α-cristobalite SiO2(101) surface with 4.9 single silanol groups/nm², reaction O-Si(OEt)3* + OH → O-Si(OEt)2(OCHMe)* + H2O (hydrogen abstraction by a radical; following O-H* + Si(OEt)4 → O-Si(OEt)3* + EtOH; the grafted Si is bonded to one O of the surface), 1.63 nm² surface cell / HSE06-D3(BJ)//r²SCAN+rVV10 with a ωB97M-V cluster correction (remark: not checked against measurements; no saddle was found) / overall barrier (largest rise from any state to a later one, desorption included) 0.64 eV
α-AlF3(01-12) at its sixfold site, ligand transfer F* + Sn(acac)2 → acac* + SnF(acac), which hands acac to a top Al atom (originally bonded to 6 F), 1.92 nm² cell / HSE06-D3(BJ)//r²SCAN+rVV10 (remark: r2SCAN+rVV10 missed its lab check on barriers; a lower path may exist; the product has a lower form; the saddle may be that of another motion) / overall barrier (largest rise from any state to a later one, desorption included) 2.65 eV
F-terminated α-Al2O3(0001) (10.2 F/nm²), ligand transfer F* + AlCl(CH3)2 → CH3* + AlFCl(CH3), which hands CH3 to a top Al atom (originally bonded to 2 O and 2 F; already with 2 CH3 in place of as many F), surface unit cell of 1.37 nm² / HSE06-D3(BJ)//r²SCAN+rVV10 (remark: r2SCAN+rVV10 missed its lab check on barriers; a lower path may exist; other bonds change too; the barrier may be largely the molecule's release from another site; the product has a lower form; the starting surface has a lower form) / overall barrier (largest rise from any state to a later one, desorption included) 4.86 eV
(-111) surface of monoclinic ZrO2, hydroxylated with 4.5 bridging OH per nm², reaction O-H* + O-Zr(NEt2)3* → (O)2Zr(NEt2)2* + HNEt2 (later ligand exchange; following O-H* + Zr(NEt2)4 → O-Zr(NEt2)3* + HNEt2; the grafted Zr is bonded to two O of the surface), 1.33 nm² surface cell / HSE06-D3(BJ)//r²SCAN+rVV10 (remark: r2SCAN+rVV10 missed its lab check on barriers; other bonds change too; the path ends above the lowest product, and the step's own rise may be far lower) / overall barrier (largest rise from any state to a later one, desorption included) 1.29 eV
inward hopping of P atoms at the stepped (10-15) facet of Ru, 1.0 P atoms/nm², from the most stable surface site to the most stable site 2.15–4.3 Å below the surface / r²SCAN+rVV10 on rescaled rev-vdW-DF2 geometries (remark: not checked against measurements; a lower route may have been missed) / overall barrier (without zero-point energy) 6.53 eV